{"formula": "elemental silicon", "case": "substitutional copper (Cu_Si), charge -2, spin 1/2, about Cs symmetry, nucleus: Si with 4 Si at 2.34 to 2.36 Å, 5.81 Å from the atom with the most spin", "xc": "DD-PBE0 on HSE06 geometries", "remark": "the isotropic part lacks core polarization", "isotropic hyperfine interaction with the ²⁹Si nucleus [MHz]": -11.1, "A_dip(²⁹Si) (A∥ = A_iso + 2A_dip) [MHz]": -2.26}